First-principles data

Formula  Functional  Remark  Thermochemical threshold energy at 0 K [eV]
gas-phase dissociative ionization e⁻ + Si(allyl)(OMe)3 → Si(OMe)3 + allyl⁺ + 2 e⁻  PBE0-D3(BJ)//ωB97X-D3(BJ)  not checked against measurements  11.44